HSEsol predicts that a freestanding sheet of ScSbSTe2 in Cm (2 layers) (remark: doubtful: the step to a band edge, which was taken from another method's bands, may not hold here) has a calculated smallest direct gap of 0.646 eV. PBEsol gives a neutral yttrium monovacancy in M-YNbO4 (24-atom cell) a net magnetic moment of the simulation cell (spin only) of 2.999 Bohr magnetons and a largest single-site spin moment (m_max) of 0.534 Bohr magnetons. MACE-MPA-0 (machine-learned potential) gives boron substituting for carbon (next to 3 Si and 1 W) in WSiC2 in P3m1 (1 in 18) a substitutional energy of 1.0 eV. PBEsol gives NbReSi in P-62m a density of states N(E) averaged over approximately EF ± 0.2 eV of 0.707 states/eV per atom.